Hf2RhZn (P4/mmm) by DFT (PBEsol) => θ_D from the mean sound velocity 252.6 K
InGa2AlP4 (P-42m), +1% biaxial strain in the (001) plane by DD-r²SCANH => calculated VBM–CBM gap 2.12 eV
FrKBrCl (P2/m) by rev-vdW-DF2 (remark: doubtful: it includes the strain energy of another functional's geometry) => ΔH_mix relative to FrKCl2 (R-3m) and FrKBr2 (R-3m) 8.817 meV per atom
ordered Mg0.5Cd0.5S0.75Te0.25 (R3m) by DFT (PBEsol) => volume 26.0 Å^3/atom
Ag2HgSiS3Se (Cm) by SevenNet-0 (machine-learned potential) (remark: without LO-TO splitting) => highest Γ-point phonon frequency 442 1/cm
BiAsSe (C2/m) by r²SCAN+D3(BJ) (remark: without LO-TO splitting) => highest Γ-point phonon frequency 224 1/cm
Cd4S2SeTe (P3m1) by Stillinger-Weber (force field) => Hill shear modulus 30.33 GPa, Young's modulus E in the Hill approximation 76.42 GPa, elastic modulus C11 92.90 GPa, elastic modulus C12 33.25 GPa, elastic modulus C13 30.75 GPa, elastic modulus C33 102.7 GPa
Li2InBS4 (I-4) by MACE-MPA-0+D3(BJ) (machine-learned potential) => bulk modulus K 57 GPa
InMoO4F (C2/m), at 6 GPa by r2SCAN meta-GGA => distance from Mo to its farthest first-shell neighbor 1.757 angstrom, ΔV/V_0 -17.57 %
TaV2Ga (P4/mmm) by PET-OMAD-S (machine-learned potential) => wavenumber of the lowest-lying optical phonon at the Brillouin zone centre (negative if imaginary) 154.4 1/cm
TaZr3CN3 (P4mm) by r2SCAN meta-GGA => E_form -1.52 eV/atom
CsAuC2 (P4/mmm) by DFT-LDA => E_form 0.35 eV/atom
Sc3RhNi2 (P4/mmm) by vdW-DF2 => bulk modulus K 106 GPa
BaSnZnSb2 (Cmc21) by r2SCAN meta-GGA => DOS within ~0.2 eV of E_F 0.084 states/eV per atom
K2SnNbO6 (Fm-3m) by r2SCAN meta-GGA => calculated density 4.852 g/cm^3, ⟨d_NN⟩ 2.165 angstrom, unit cell dimension a 8.083 angstrom, average of the 6 shortest interatomic distances from the Sn site 2.059 angstrom
Fr2Tl3InCl6 (Amm2) by DFT (PBEsol) => calculated min. direct gap 2.422 eV